Formula; Space group; System; Theory; Remark; Result
planar-constrained hexagonal h-AlN with 8.33% of the cations replaced by Mg and 8.33% by Hf; -; lattice-matched in plane to wurtzite (0001), biaxially strained by +3%, one SQS supercell (Al₄₀Mg₄Hf₄N₄₈); DFT (LDA); not checked against measurements; "a lattice parameter 3.249 Å; lattice constant c 4.281 Å"
amorphous In-Zn oxide (In:Zn = 1:1); -; "In atom (bonded to 5 O; 2.09 Å from the defect) at an O vacancy (charge +2; the missing O was bonded to 1 In and 2 Zn; nearest metals Zn at 2.0 Å, In at 2.1 Å, Zn at 2.4 Å, Zn at 3.4 Å and Zn at 3.4 Å)"; DFT-r2SCAN; "not checked against measurements; a learned potential made the glass; includes a lasting rearrangement of the glass; without the cell's charged background, about 0.2 eV higher per unit of positive charge; with the core hole its sign may differ"; "ΔE_B(In 1s, initial state) with respect to the pristine-film In average 0.22 eV; In 1s BE shift (initial state only, same atom, defective minus pristine) 0.24 eV"
amorphous InGaZnO4 (cooled at 3 K/ps); -; "14 O atoms (those within 4 Å of the defect) at an O vacancy (charge +2; the missing O was bonded to 2 In and 1 Ga; nearest metals In at 2.0 Å, Ga at 2.1 Å, Ga at 2.5 Å, In at 2.7 Å and Ga at 3.3 Å)"; DFT-r2SCAN; "not checked against measurements; a learned potential made the glass; without the cell's charged background, about 0.2 eV higher per unit of positive charge"; average initial-state O 1s BE shift vs. the same atoms in the defect-free cell 0.10 eV
Br/Ag(111) with 3.5 Br atoms nm⁻² adsorbed on the originally clean surface; -; reaction Br(g) → Br(surface), 0.86 nm² supercell; r2SCAN+rVV10; this method missed its lab check; average reaction energy from zero to this coverage -3.14 eV
reaction RhCl3* → RhCl2* + Cl* on Si-terminated MnP-type RhSi(011) (axes b < a < c) precovered with 7.6 Cl per nm²; -; supercell area of 1.58 nm²; rev-vdW-DF2; "this method missed its lab check on clean surfaces' barriers; the layer rearranges into a higher form than its reference, and a lower one may exist; any barrier to entering the layer is left out"; transition-state energy referenced to the vapour-phase reactant -2.51 eV
Hf_Si point defect near the HfO₂/Si(001) interface; -; 1.3 Å into the Si from interface 2, the lower (001) face of Si against HfO2, at a site bonded to 4 Si; DFT-HSE06; "one site in one model; its depth differs with its charge"; "total spin magnetic moment (q = +2) 0.00 μ_B; d(Hf–O), shortest bond of the Hf atom, q = +2 1.933 Å; IAO atomic charge of Hf for the defect in charge state +2 1.11 e"
shorted capacitor of polar (Pca21) Hf0.5Zr0.5O2 (001) on Ti-ended TiN(111) and under Mo(110); -; 8 cation planes thick, ordered alloy, rock-salt TiN and bcc Mo strained to fit the film, abrupt single-domain model, polarization counted from cubic fluorite; PBEsol with a finer k-mesh on r2SCAN+rVV10 geometries; not checked against measurements; energy asymmetry between the polar states, E(P_up) − E(P_down) -0.48 J m⁻²
gas-phase protolysis MoHCp(CO)3 + HCOOH → Mo(HCOO)Cp(CO)3 + H2; -; -; ωB97M-V//ωB97X-D3(BJ); this method missed its lab check on activation energies; enthalpic barrier at 298 K from infinitely separated reactants along the singlet reaction path 162.9 kJ/mol
the aqueous cleavage of the Zr-O bond of ZrF3-OSi(OH)3 (a cluster model of a silicate of Zr) by water; -; 3 further explicit waters, in pure water, hydrolysis; ωB97M-V/SMD//B3LYP-D4; "this method missed its lab check; the change with temperature is unreliable; the metal has fewer neighbors than in many solids, so may react far more easily than its film; the metal may hold too few waters; ωB97M-V's barriers on metals are below measured ones; forms with a further bridge, which can be much lower, were left out"; "Gibbs free energy barrier at 80 °C (largest rise from the reactants or any preceding minimum) 53.7 kJ/mol; log₁₀(k_TST/s⁻¹) per bond (pure H₂O, 80 °C) 4.9; Gibbs free energy barrier at 160 °C (largest rise from the reactants or any preceding minimum) 54.9 kJ/mol; log₁₀(k_TST/s⁻¹) per bond (pure H₂O, 160 °C) 6.3"
amorphous In-Ga oxide (In:Ga = 1:2); -; "O atom (bonded to 1 In and 2 Ga; to 2 In and 1 Ga without the defect; 2.67 Å from the defect) at interstitial H (charge -1; as H on metal; nearest metals Ga at 1.8 Å, In at 2.1 Å, In at 2.4 Å, In at 3.3 Å and Ga at 3.5 Å)"; LAK on r2SCAN geometries; "such values missed their lab check; a learned potential made the glass; usually not the lowest form at this charge; includes a lasting rearrangement of the glass"; C_Q(¹⁷O) 5.52 MHz
SiH₃SiH₂ on NbSi₂(101̄2) with Si termination and an Cl precoverage of 9.1 per nm²; -; supercell area of 1.53 nm²; rev-vdW-DF2; "this method missed its lab check on clean surfaces; the surface itself rearranges; the layer rearranges into a higher form than its reference, and a lower one may exist; an adsorbed state may be short-lived; the layer has a lower arrangement that the search missed; the search may have missed a lower arrangement of the layer; may include a further rebuilding of the surface"; formation energy with SiH₄(g) and H₂(g) as reference states 0.00 eV
(Ga, La)-codoped w-AlN with Ga on 16.7% and La on 16.7% of cation sites; -; fully relaxed, one Al₃₂Ga₈La₈N₄₈ SQS, uniform switching through the layered hexagonal (P6_3/mmc) structure; HSE06 on r2SCAN+rVV10 geometries; not checked against measurements; energy barrier to polarisation reversal, ΔE_b 339.5 meV per formula unit
4H-carborundum; #186; F_C–V_C center, hk configuration on the C sublattice, M = 0 μB (q = +1) and 1 μB (q = 0), metastable geometry in the 0 charge state; DFT-HSE06; "it has rearranged away from the named sites; such energies were too low in their lab check"; "vertical luminescence energy for conduction-band electron capture, initial defect charge +1 0.31 eV; vertical photoionization energy for electron emission from charge state 0 1.27 eV; photon energy of vertical emission on hole capture at charge 0, if radiative 1.87 eV; vertical photoionisation energy for hole release from charge state +1 2.83 eV"
(Zn, Zr)-codoped w-GaN with Zn on 8.33% and Zr on 8.33% of cation sites; -; (0001) film, +2% biaxial strain, Ga₄₀Zn₄Zr₄N₄₈ SQS cell, homogeneous polarization switching via the h-BN-like structure; DFT (LDA); not checked against measurements; "energy barrier to polarisation reversal, ΔE_b 353.3 meV per formula unit; energy difference between the reversed and initial states at fixed dopant positions -2.8 meV per formula unit; ½ΔP on switching, c-axis component 120.1 μC/cm²"
Ta₃N₅ with an amorphous structure; -; reaction Ta-N + HCl → Ta-Cl + H-N of one molecule with one Ta-N bond, attack on the Ta of an TaN5 unit at one 1.97 Å bond chosen for a low saddle point, leaving N shared by 3 Ta at 100° and 135° to that bond; PBE0-D3(BJ) on r2SCAN+rVV10 geometries; a learned potential made the glass; calculated electronic gap of the cell at k = 0 before the gas molecule enters 3.08 eV
P(CH₃)₃* → P(CH₃)₂* + CH₃* on the Al/Cu-terminated θ-CuAl₂(101) surface; -; -; RPBE//rev-vdW-DF2; -; "forward barrier E_a,fwd, referenced to the adsorbed reactant 2.01 eV; transition-state energy referenced to the vapour-phase reactant 1.54 eV"